crystal  symmetry  functional  ΔEf [eV per atom]  observed
orthorhombic cobalt(II) orthovanadate  -  DFT (r2SCAN)  -1.95  -
antiperovskite AlLu3C  -  DFT (r2SCAN)  -0.58  -
MgSc2O  R-3m, rhombohedral  DFT (r2SCAN)  -1.58  -
PdLaSb  P6_3/mmc, hexagonal  r2SCAN+rVV10  -1.26  -
Sc4BiTe3  I4/mmm, tetragonal  r2SCAN+rVV10  -1.19  -
molybdenum boron carbide (Mo2BC)  Cmcm, orthorhombic  DFT (r2SCAN)  -0.27  -
InRbTe2  I4/mcm, tetragonal  r2SCAN+rVV10  -0.90  -
Cu4Y5La  P4/m, tetragonal  DFT (r2SCAN)  -0.12  -
NiAs-type scandium monotelluride  -  r2SCAN+rVV10  -1.35  -
Ga2TeS2  I4_1md, tetragonal  DFT (r2SCAN)  -0.69  -
marcasite iron ditelluride  Pnnm, orthorhombic  DFT (r2SCAN)  -0.07  formation enthalpy = -17.2 kcal/mol (298 K)
HgMgS2  P-4m2, tetragonal  r2SCAN+rVV10  -0.91  -
SnBaK2Te4  I-42m, tetragonal  r2SCAN+rVV10  -1.16  -
Bi2La4O9  P1, triclinic  r2SCANh  -2.83  -
PaCs2F7  C2/c, monoclinic  DFT (r2SCAN)  -3.77  -
orthorhombic diruthenium trisilicide  -  DFT (r2SCAN)  -0.62  -